[dielectric-dependent r2SCAN hybrid on r2SCAN geometries] GaP (space group F-43m), Si on P's site at the Ga core of the perfect 60° dislocation, Burgers vector 1/2⟨110⟩, line along ⟨110⟩, glide plane (111), core structure: glide set, with a 5/7 ring and a single period, one defect per 15.4 Å of line (remark: the same calculation in r2SCAN missed its lab check in Si; includes the potential of a charged line, which depends on the cell): binding energy to the dislocation in charge state -1 (positive = attractive) = 0.76 eV
[r²SCAN] monoclinic hafnia (space group P2₁/c, no. 14), Sr_Hf–Fᵢ, net charge -3 e (remark: such values missed their lab check, which had only other elements): initial-state chemical shift of the hafnium 4f binding energy for one atom 2.8 Å from the centre of the defect, referenced to the perfect lattice = -0.64 eV, initial-state chemical shift of the hafnium 4f binding energy for one atom 3.2 Å from the centre of the defect, referenced to the perfect lattice = -0.37 eV
[r2SCAN ΔSCF] a-InGaZnO (In:Ga:Zn = 1:4:1), O atom (neighbours Ga at 1.85 Å (which has 4 O), Ga at 1.90 Å (5 O), In at 2.12 Å (6 O); 3.77 Å from the defect) at an O vacancy (charge +2; the missing O was bonded to 2 Ga and 1 Zn; nearest metals Zn at 2.0 Å, Ga at 2.4 Å, Ga at 3.0 Å, Zn at 3.5 Å and In at 3.6 Å) (remark: not checked against measurements; a learned potential made the glass; without the cell's charged background, about 0.2 eV higher per unit of positive charge): EB(O 1s) − ⟨EB(O 1s, defect-free film)⟩ = -0.47 eV
[r2SCAN molecular dynamics] diamond(100)-(2×1), with one H on each dimer atom, recoil ejection of H from the surface, single trajectory, topmost H bonded to 1 surface C atom and given 4.908 eV of kinetic energy along the outward normal, 1.01 nm² supercell, T = 0 K: attractive force drawing H back to the surface after 1.88 fs = 4.16 eV/Å, attractive force drawing H back to the surface after 4.46 fs = 2.88 eV/Å, attractive force drawing H back to the surface after 8.46 fs = 0.83 eV/Å, attractive force drawing H back to the surface after 14.17 fs = 0.32 eV/Å